| formula | system | functional | remark | result |
|---|---|---|---|---|
| interstitial H at the coincidence interface of Si-terminated CoSi2(111) with N-terminated WC-type TaN(0001) | one solute atom per 0.86 nm², matched at 7:12 surface cells, rotated by 10.9°, TaN strained by -2.2% and -2.2% | RPBE | not checked against measurements; an idealized interface, with no sites tried inside the TaN; a lower structure may exist; the clean interface may be only metastable | segregation energy at the most stable site, relative to an interstitial site in bulk CoSi2 (negative = favourable) -0.98 eV |
| interstitial B at the Σ3 (112)[1-10] symmetric tilt grain boundary in fluorite CoSi2 | most stable interstitial site, one solute atom per 1.04 nm² | r2SCAN | not checked against measurements | E_seg relative to a bulk CoSi2 interstitial site (negative = bound) -1.50 eV |